Calculations on an O atom (bonded to 2 In and 2 Zn; 3.03 Å from the defect) at an O vacancy (charge +2; the missing O was bonded to 2 In and 1 Zn; nearest metals In at 2.1 Å, Zn at 2.2 Å, In at 2.3 Å, Zn at 2.9 Å and In at 2.9 Å) in a-InZnO (In:Zn = 1:1) with r2SCAN (remark: not checked against measurements; a learned potential made the glass; without the cell's charged background, about 0.2 eV higher per unit of positive charge; with the core hole its sign may differ) yield an initial-state O 1s binding-energy shift (relative to its element's mean in the defect-free film) of 0.53 eV and an initial-state O 1s binding-energy shift (relative to the same atom without the defect) of 0.46 eV. With r²SCAN+rVV10, we obtain for the Cu(111) surface carrying 27.3 adsorbed hydrogen atoms per nm², with no termination before adsorption (0.66 nm^2 surface supercell) (remark: a rebuilt layer, which a real surface needn't reach) a mean Bader charge before the modification (surface Cu bonded to 4 H of the added atoms) of -0.03 e, a mean Bader charge after the modification (surface Cu bonded to 4 H of the added atoms) of 0.34 e, a mean length of the intact back bonds to Cu before the modification (surface Cu bonded to 4 H of the added atoms) of 2.513 Å and a mean length of the intact back bonds to Cu after the modification (surface Cu bonded to 4 H of the added atoms) of 2.586 Å. With a mean-field microkinetic model on optB88-vdW//rev-vdW-DF2 (worse than guessing on published processes), we obtain for thermal ALD cycle [RhCl(PF3)2]2/purge/B2H6/purge for Rh growth on Rh(211) (doses: 10 Pa for 2 s then 100 Pa for 10 s, with 5 s purges) (remark: this model missed its lab check; every site acts as a step edge in the model; saturation is unsure, as dense layers rebuild the surface; unlimited, CVD-like growth from an endless supply of gas, with solid Rh2P favoured) a net Rh growth per cycle (200 °C) of 46 atoms/nm², a net Rh growth per cycle (300 °C) of 37 atoms/nm² and a net Rh growth per cycle (400 °C) of 56 atoms/nm². With PBEsol ΔSCF on r²SCAN+rVV10 geometries, we obtain for an N atom (bonded to 2 C and Sn; accepting an H bond from O) of intact adsorbed Sn(NMe2)4 on a-HfO2 functionalized with OH at 6.7 groups/nm² (surface coverage 0.84 nm⁻²) (remark: not checked against measurements; one small patch, and a learned potential made the glass; at best metastable, as a reacted form is lower; a bond of the surface opens) a core-level N 1s binding-energy shift (relative to N bonded to 2 C and Sn in gaseous Sn(NMe2)4) of -0.25 eV. With detailed balance with unit sticking on r²SCAN+rVV10//rev-vdW-DF2, we obtain for atomic Br adsorbed on Si/Ti-terminated C54-TiSi2(131) (axes a < b < c) (remark: the same calculation in rev-vdW-DF2 missed its lab check on binding energies) a log10 of the desorption rate constant in s⁻¹ (200 °C) of -26.7, a log10 of the desorption rate constant in s⁻¹ (300 °C) of -19.6 and a log10 of the desorption rate constant in s⁻¹ (400 °C) of -14.7. With ωB97M-V//ωB97X-D3(BJ), we obtain for the gas-phase dissociative electron attachment e⁻ + TaCl2(OEt) → TaCl(OEt) + Cl⁻ (remark: not checked against measurements; spin-contaminated; a ground state's spin is unsure) a thermochemical threshold energy at 0 K of 1.13 eV. With B2GP-PLYP-D3(BJ)//ωB97X-D3(BJ), we obtain for the splitting of a free CrI2 molecule into neutral CrI and I fragments (remark: not checked against measurements) a bond dissociation energy at 0 K of 2.38 eV. Calculations on I on C's site in 4H-SiC (space group P63mc) (4H polytype, hexagonal (h) C site, charge +3, no free-carrier scattering, 1e20 defects/cm³, averaged over directions) with HSE06 (partly with r²SCAN force constants) + T-matrix and Boltzmann transport (remark: the same calculation in r2SCAN missed its lab check on dopants that give free carriers; the defect's scattering is probably a little low; from a small supercell, whose images affect the defect strongly) yield a lattice thermal conductivity at 300 K (free paths limited by boundaries to 20 nm) of 23.8 W/(m K), a lattice thermal conductivity at 300 K (free paths limited by boundaries to 100 nm) of 47.4 W/(m K) and a lattice thermal conductivity at 300 K (free paths limited by boundaries to 1000 nm) of 73.5 W/(m K).